At the HSE06 on r2SCAN+rVV10 geometries level, antipolar orthorhombic (Pbca) ZrO2 with Ce on 12.5% of the cation sites (stress-free, one quasi-random Zr28Ce4O64 cell) (remark: not checked against measurements) shows an energy relative to the polar o-phase (Pca2_1) of 1.9 meV per formula unit.
At the r2SCAN+rVV10//rev-vdW-DF2 level, the reaction Al(CH3CH(CH2)CH3)(Cp)* → Al(Cp)* + CH3CH(CH2)CH3* on Al-terminated Al3Ta(110) (remark: this method puts whole depositions too far uphill) shows a reaction energy relative to isolated adsorbed species, without coadsorbate interactions of 0.28 eV.